DFT results

With ωB97M-V//ωB97X-D3(BJ), we obtain for gaseous Ta(NtBu)Br (name: bromo(tert-butylimido)tantalum) (remark: not checked against measurements; spin-contaminated) an anion VDE of 1.96 eV.